formula	space group	functional	theoretical electronic band gap [eV]
AgCaCl3	C2/m, monoclinic	HSE06	4.67
Mn3NaRb4Br12	Im-3m, cubic	HSE06	0.00